Simulation summary

ωB97M-V//r2SCAN+rVV10 gives Si2Cl6 adsorbed on bare hexagonal La2O3(0001) (coverage 0.83 per nm², reacted: split into Si2Cl4 (on La and O) and 2 × Cl (on La), 2 Si-Cl bonds opened) (remark: not checked against measurements; other products may be lower) a reactive adsorption energy relative to the gas-phase molecule (negative = exothermic) of -4.75 eV.
vdW-DF2 gives Sn(NMe2)4 adsorbed on bare Ti(0001) (coverage 0.84 per nm², reacted: split into SnC2H6N (on Ti), C2H5N (on Ti), 3 × H (on Ti), C2H6N (on Ti) and C2H4N (on Ti), 3 Sn-N and 3 C-H bonds opened) (remark: the same calculation in r2SCAN+rVV10 missed its lab check; may include a change of the slab's magnetic state) a reactive adsorption energy relative to the gas-phase molecule (negative = exothermic) of -9.40 eV.
rev-vdW-DF2//r2SCAN+rVV10 gives CO2 adsorbed on F-terminated Si(100)-(2×1) with one F per dimer atom (coverage 0.85 per nm², reacted: 1 of its O on 1 Si, its C on 1 Si, inserted into a surface bond, and in the surface 1 Si-Si bond opened) (remark: not checked against measurements; other products may be lower) a reactive adsorption energy relative to the gas-phase molecule (negative = exothermic) of -0.51 eV.
r2SCAN+rVV10 predicts that XeF2 bound to hydroxylated bixbyite-phase In2O3(111), areal density of bridging OH 3.4/nm² (coverage 0.56 per nm², reacted: split into Xe (unbound) and 2 × F (on In), 2 Xe-F bonds opened) (remark: not checked against measurements; other products may be lower) has a reactive adsorption energy relative to the gas-phase molecule (negative = exothermic) of -1.95 eV.
ωB97M-V//r2SCAN+rVV10 gives adsorption structure of SOCl2 on bare, non-hydroxylated m-HfO2(-111) (coverage 0.76 per nm², reacted: split into SOCl (on Hf and O) and Cl (on Hf), 1 S-Cl bond opened) (remark: not checked against measurements; other products may be lower) a reactive adsorption energy relative to the gas-phase molecule (negative = exothermic) of -3.37 eV.
RPBE-D3//r2SCAN+rVV10 predicts that acetic acid adsorbed on bare rutile GeO2(110) (coverage 0.93 per nm², reacted: split into C2H3O2 (on Ge) and H (on O), 1 O-H bond opened) (remark: depends on the slab's thickness; other products may be lower) has a reactive adsorption energy relative to the gas-phase molecule (negative = exothermic) of -1.90 eV.
vdW-DF2 gives the CO2 adsorption complex on clean Al(111) (coverage 0.91 per nm², reacted: split into O (on Al) and CO (on Al), 1 C-O bond opened) (remark: the same calculation in r2SCAN+rVV10 missed its lab check; other products may be lower) a reactive adsorption energy relative to the gas-phase molecule (negative = exothermic) of -2.09 eV.
r2SCAN+rVV10 gives GaMe3 adsorbed on InP(100)-(2×2), ending in P dimers with one H each (coverage 0.72 per nm², reacted: split into GaC2H6 (on P) and CH3 (on P), 1 Ga-C bond opened) (remark: not checked against measurements; other products may be lower) a reactive adsorption energy relative to the gas-phase molecule (negative = exothermic) of -2.04 eV.
rev-vdW-DF2//r2SCAN+rVV10 predicts that GaEt3 adsorbed on bare AlN(10-10) (coverage 1.08 per nm², reacted: split into GaC4H10 (on Al and N) and C2H5 (on Al), 1 Ga-C bond opened) (remark: not checked against measurements; other products may be lower) has a reactive adsorption energy relative to the gas-phase molecule (negative = exothermic) of -2.75 eV.
ωB97M-V//r2SCAN+rVV10 predicts that InMe3 adsorbed on GaAs(110), with one OH on each top Ga and one H on each top As (coverage 0.74 per nm², reacted: split into InC2H8O (with H2O from the surface, unbound) and CH3 (on Ga), 1 In-C bond opened) (remark: not checked against measurements; the surface is metastable, as it has a lower form; other products may be lower) has a reactive adsorption energy relative to the gas-phase molecule (negative = exothermic) of -1.66 eV.
HSE06-D3//r2SCAN+rVV10 predicts that iPrOH adsorbed on bare β-Si3N4(0001) (coverage 0.67 per nm², reacted: split into C3H7O (on Si) and H (on N), 1 O-H bond opened) (remark: not checked against measurements; the surface is metastable, as it has a lower form; other products may be lower) has a reactive adsorption energy relative to the gas-phase molecule (negative = exothermic) of -4.04 eV.
rev-vdW-DF2//r2SCAN+rVV10 gives EtSH adsorbed on bare 4H-SiC(11-20) (coverage 0.93 per nm², reacted: split into C2H5S (on Si) and H (on C), 1 S-H bond opened) (remark: the same calculation in r2SCAN+rVV10 missed its lab check; other products may be lower) a reactive adsorption energy relative to the gas-phase molecule (negative = exothermic) of -3.04 eV.
ωB97M-V//r2SCAN+rVV10 predicts that HfCp(NMe2)3 adsorbed on bare GaN(10-10) (coverage 0.55 per nm², reacted: split into HfC9H17N2 (on Ga and N) and C2H6N (on Ga), 4 Hf-C and 1 Hf-N bonds opened) (remark: not checked against measurements; other products may be lower) has a reactive adsorption energy relative to the gas-phase molecule (negative = exothermic) of -4.09 eV.
ωB97M-V//r2SCAN+rVV10 gives H2 on the unhydroxylated, clean rutile SnO2(110) slab (coverage 0.78 per nm², reacted: split into H (on O) and H (on Sn), 1 H-H bond opened) (remark: depends on the slab's thickness; other products may be lower) a reactive adsorption energy relative to the gas-phase molecule (negative = exothermic) of -1.50 eV.
r2SCAN+rVV10 predicts that the TMCS/Nb(110) adsorption system with a bare substrate surface (coverage 0.81 per nm², reacted: split into SiC3H9 (on Nb) and Cl (on Nb), 1 Si-Cl bond opened) (remark: this method missed its lab check; other products may be lower) has a reactive adsorption energy relative to the gas-phase molecule (negative = exothermic) of -2.93 eV.
r2SCAN+rVV10 gives SiF4 on the unpassivated (111) face of bixbyite-phase Y2O3 (coverage 0.52 per nm², reacted: split into SiF3 (on O and Y) and F (on Y), 1 Si-F bond opened) (remark: not checked against measurements; other products may be lower) a reactive adsorption energy relative to the gas-phase molecule (negative = exothermic) of -3.06 eV.